Simulation summary

crystal, symmetry, theory, atomic volume [Å³ per atom]
Ag5In, R32, GGA-PBEsol, 17.3
BaCdSe2, P63/mmc, MACE-MPA-0 (machine-learned potential), 29.8